Calculated properties

Cu2O3 [Fdd2], no spin by r2SCAN+U -> calculated energy gap 0.39 eV